Calculations on a 3-layer stack of InSe in AbbA CaaC AbbA stacking (sites labeled bottom to top, uppercase for anions, carriers induced equally by top and bottom gates, Fermi-Dirac occupations at 300 K, frozen geometry, potential in the vacuum above minus that below, each extrapolated to midway between the highest and lowest atoms) with DFT (LDA) (remark: the same calculation in r2SCAN+rVV10 missed its lab check) yield an electrostatic potential jump at a sheet electron density of 3×10¹³ cm⁻² of 0.0 mV. With DD-PBE0 + transition-state theory with r²SCAN prefactors, we obtain for hydrogen interstitial (H_i) in amorphous In-Zn oxide with In:Zn = 1:1 (model 4 (162 atoms/cell)) (remark: a learned potential made the glass; the activation energy is too high, to judge by measurements; corrected for the glass's own relaxation) an E_a(D) of the defect (q = +1, 100–400 °C) of 1.41 eV and an Arrhenius pre-exponential of the diffusivity as log10(D_0 in cm²/s), q = +1, T = 100–400 °C of -1.8. With harmonic transition-state theory on optB88-vdW//rev-vdW-DF2, we obtain for CO₂(ads) → CO(ads) + O(ads) on TiN(100) with mixed N/Ti termination (remark: the same calculation in rev-vdW-DF2 missed its lab check on barriers) a decadic logarithm of the forward rate coefficient in s⁻¹ at 200 °C of 9.7, a decadic logarithm of the forward rate coefficient in s⁻¹ at 300 °C of 10.5, a decadic logarithm of the forward rate coefficient in s⁻¹ at 400 °C of 11.1, a log10 of the site-normalized backward rate constant in s⁻¹ at unit coverages, 300 °C of 7.7 and a log10 of the reaction probability per gas-surface collision at 300 °C of 0.0. Calculations on the etch step (*O)3SiH + HF(g) + NH3(g) → (*O)3SiF + H2(g) + NH3(g) (HF replacing H, with NH3 as the proton's relay) on α-cristobalite SiO2(101) with 4.9 Si-H per nm² (lateral cell size: 1.63 nm²) with r²SCAN+rVV10 (remark: not checked against measurements) yield a pre-reaction coadsorption energy of the two molecules (negative values indicate binding) of -0.98 eV, a ΔE (separated reactants → separated products) of -1.50 eV, a reaction energy from separated reactants to adsorbed products of -1.79 eV and an energy to remove the two co-adsorbed product molecules to the gas phase of 0.28 eV. With rev-vdW-DF2, we obtain for C₂H₂(a) → 2 CH(a) over the Al/Rh-terminated RhAl(110) facet (remark: this method missed its lab check) a reaction barrier measured from the adsorbed reactant of 2.02 eV and a transition-state energy relative to the gas-phase reactant of -0.36 eV. Calculations on an interstitial chlorine atom (Clᵢ) in trigonal Te with DD-RSH-CAM yield a d_min(Cl–Te), q = +1 of 2.56 Å and a d_min(Cl–Te), q = -1 of 2.88 Å. Calculations on gaseous AsH2(NCO) (name: (isocyanato)arsine) with ωB97M-V//ωB97X-D3(BJ) yield an As 4p character of the excess-electron orbital in the relaxed anion of 74 %, a N 2p character of the excess-electron orbital in the relaxed anion of 12 %, an O 2p character of the excess-electron orbital in the relaxed anion of 5 % and an RMS orbital radius of the additional electron in the relaxed negative ion of 2.1 Å. With DFT-HSE06, we obtain for a phosphorus atom occupying a silicon lattice site (PSi) in hafnon (HfSiO₄) (charge 0, spin 1/2, about C2 symmetry, nucleus: O with 1 Si at 1.63 Å and 2 Hf at 2.12 to 2.26 Å, 3.31 Å from the atom with the most spin, mean of 2 alike) (remark: this charge is never the stable one) an isotropic hyperfine parameter a for ¹⁷O of -6.71 MHz, an anisotropic ¹⁷O hyperfine coupling constant b (A∥ = a + 2b) of -0.97 MHz, an electric quadrupole interaction constant eQV_zz/h of O-17 of -2.70 MHz, an EFG asymmetry parameter η of 0.89, a ∫(ρ↑ − ρ↓) dV over the atom's Voronoi cell of 0.015 electrons and a spin-up minus spin-down s occupation in the atom's PAW sphere of 0.001 electrons. Calculations on the dipolar dissociation (DD) channel e⁻ + TiF₃(OH) → [OH]⁻ + [TiF₃]⁺ + e⁻ (gas phase) with B2GP-PLYP-D3(BJ)//ωB97X-D3(BJ) (remark: not checked against measurements) yield a thermochemical onset at 0 K of 12.21 eV. With scalar-relativistic MP2, we obtain for an isolated system of one neutral argon atom and one neutral zinc atom (ΔE = E_pair − ΣE_atom, lowest electronic state identified) (remark: not checked against measurements) a V(r = 1.8 Å) of 4.197 eV, a V(r = 2 Å) of 2.343 eV, a V(r = 2.2 Å) of 1.352 eV, a V(r = 2.4 Å) of 0.779 eV, a V(r = 2.6 Å) of 0.438 eV and a V(r = 2.8 Å) of 0.233 eV. Calculations on the reaction Hf(NEtMe)4 → Hf(NEtMe)3* + NEtMe* (Hf(NEtMe)4 = tetrakis(ethylmethylamido)hafnium) at a full inhibitor layer of butanethiol (bound by BuSH → C4H9S* + ½ H2; 6.1 per nm²), less one molecule per cell, on clean copper (111) surface (1.48 nm² periodic slab model) with optB88-vdW//r²SCAN+rVV10 (remark: not checked against measurements; a surface atom is drawn up, over an unknown barrier; from a constrained structure, not a true saddle) yield a transition-state level, with the zero of energy at the separated reactants of 2.47 eV, a ΔE‡ (from the adsorbed state) of 3.41 eV and an increase in TS energy caused by the inhibitor, relative to the uninhibited surface, each at its best site of 3.58 eV. With HSE06 ΔSCF, we obtain for a Zr atom (bonded to 6 O at 2.00 to 2.73 Å; 2.0 Å from the defect's centre; 0.5 Å into the amorphous ZrO2 from the interface) at an O vacancy (charge 0; 0.6 Å into the amorphous ZrO2 from the interface) in a stack of bilayer of a-ZrO₂ on top of a-Al₂O₃ (remark: atoms' shifts narrowly missed their lab check; one small model of the interface) a ΔE_B(Zr 3d) relative to the same atom in the defect-free system of -1.05 eV.